compound, system, theory, remark, E_seg relative to a substitutional site in bulk NiAl (negative if bound) [eV]
Ti substituting for Ni at the Σ9 (221)[11̄0] symmetric tilt grain boundary in CsCl-type NiAl, "solute replacing Ni at 2.7 Å from the GB plane, coverage of 1 atom per 0.74 nm²", r2SCAN, not checked against measurements, -0.31